First-principles data

InAl4N5 (space group R-3m), +1.6% biaxial strain in the (0001) plane, other dimensions held by r²SCAN => energy relative to the unstrained structure 9.508 meV/atom, half-trace of the in-plane stress tensor (compression negative) 10.19 GPa
Be3 Hg3 S4 Se2 (space group P3m1) by r²SCAN+D3(BJ) (remark: doubtful: it includes the strain energy of another functional's geometry) => enthalpy of formation -0.56 eV per atom
Cs2AcLaSe4 (space group P2/m) by HSE06 => mean Se–neighbor distance (3 nearest neighbors) 3.090 Å
Re1 W2 (space group Cmmm) by HSE06 => min. optical phonon freq. at Γ (imag. as negative) 63.30 cm⁻¹
Co1 Mo3 (space group Immm) by HSE06 => D(E) averaged from about 0.2 eV below to about 0.2 eV above E_F 0.527 states/eV per atom, spin polarisation of the electronic states near the Fermi level 1.71 %, VRH shear modulus G 113.2 GPa, Hill-averaged Young's modulus 294.7 GPa, maximum atom-resolved spin moment 2.120 Bohr magnetons, VRH Poisson's ratio 0.302
Mg1 S3 Te2 Zn4 (space group Imm2) by PET-OMat-S+D3(BJ) (machine-learned potential) => V/N 23.4 Å³/atom
Ba1 Cu3 O5 Sr1 (space group Amm2), under biaxial strain of -3% in the (001) plane by r²SCAN => V/N 14.2 Å³/atom
Pd1 Pt1 W1 (space group Cmcm), using the WPdNi cell parameters by PBEsol => min. optical phonon freq. at Γ (imag. as negative) 101.8 cm⁻¹
Ge1 Hf2 (space group I4/mcm), under uniaxial strain of +1% in the [110] direction, other dimensions fixed by PBEsol => min. optical phonon freq. at Γ (imag. as negative) 92.00 cm⁻¹
Rh1 Sr1 Zn1 (space group Imma) by PET-OMat-S (machine-learned potential) => bulk modulus K 66 GPa
geikielite (magnesium titanate) by PET-OMat-S (machine-learned potential) => average lattice thermal conductivity at 300 K 9.133 W/(m·K), κ_ph(300 K) perpendicular to the c axis 9.453 W/(m·K), c-axis component of the lattice thermal conductivity tensor at 300 K 8.493 W/(m·K), Tr(κ_L)/3 at 300 K with zero isotopic mass variance 9.214 W/(m·K) [measured: thermal conductivity = 7.53 W/(m K) (commercial dielectric ceramic grade)]
As3 In7 N3 Sb1 (space group Imm2), under uniaxial strain of -2.4% in the [001] direction, other dimensions fixed by PET-OMAD-S (machine-learned potential) => min. optical phonon freq. at Γ (imag. as negative) 28.46 cm⁻¹
rhombohedral europium oxyfluoride by MACE-MPA-0 (machine-learned potential) (remark: without LO-TO splitting) => highest phonon wavenumber at q = 0 (without LO–TO splitting) 370 cm⁻¹
Hg2 In1 K1 Se4 (space group I222) by LDA => calculated min. direct gap 1.410 eV
MgZnS2 (space group P-4m2), +2% biaxial strain in the (001) plane by r²SCAN => V/N 21.3 Å³/atom
B19 TiAu (space group Pmma), under biaxial strain of -1% in the (100) plane by HSE06 => calculated bandgap energy 0.00 eV
Ag2 Au1 In1 (space group P4mm), using the AuInSn₂ cell parameters by PBEsol => calculated bandgap energy 0.00 eV
Al1 B1 P2 (space group Pmn2₁), +0.8% [001] uniaxial strain by PBEsol => V/N 15.6 Å³/atom
Hf1 Nb3 O6 (space group R3̄) by PBEsol+DMFT => calculated bandgap energy 0.83 eV
K2 Te5 (space group C2/m) by PBEsol => V/N 35.9 Å³/atom
Ba2AlBiO6 (space group Fm-3m) by PBEsol => min. optical phonon freq. at Γ (imag. as negative) 80.26 cm⁻¹
Hf1 Se1 (space group P6̄m2) by LDA => D(E) averaged from about 0.2 eV below to about 0.2 eV above E_F 0.076 states/eV per atom
spinel zirconium(IV) nitride by PBE0 => calculated bandgap energy 2.27 eV [measured: Zr3N4 (cubic Th3P4 type, I-43d): band gap = 1.6 eV (direct; spectroscopy combined with theory, soft X-ray spectroscopy)]
Ga5 In1 P1 Sb5 (space group P3m1) by r²SCANh+SOC => V/N 28.1 Å³/atom
TaS2H (space group R3m) by LDA => c13 10.41 GPa, c33 44.23 GPa, c44 15.12 GPa, VRH Poisson's ratio 0.228
Cl4 Cs1 K3 (space group Cmmm), under biaxial strain of +4.5% in the (010) plane by PET-OMAD-S (machine-learned potential) => energy relative to the unstrained structure 14.57 meV/atom, half-trace of the in-plane stress tensor (compression negative) 1.332 GPa
potassium metagallate (KGaO₂) (space group P6₃/mmc) by PBEsol => VRH shear modulus G 60.56 GPa, Hill-averaged Young's modulus 155.3 GPa, c11 214.8 GPa, c12 100.2 GPa, c13 50.39 GPa
In4 S2 Se1 Te1 (space group R3m) by r²SCAN+D4 => calculated min. direct gap 0.610 eV
Br1 Cs2 I1 O1 Rb2 (space group I4mm) by r²SCAN (remark: doubtful) => orientationally averaged effective hole mass (harmonic average) 1.501 mₑ
AlB2-type hafnium diboride, -1.5% [112̄0] uniaxial strain by PET-OMAD-S (machine-learned potential) => min. optical phonon freq. at Γ (imag. as negative) 411.5 cm⁻¹
Ge1 Pb2 Sn1 (space group R3̄m) by BEEF-vdW => enthalpy of formation 0.21 eV per atom
S1 Se3 Zn4 (space group P3m1) by HSE06 => calculated bandgap energy 2.55 eV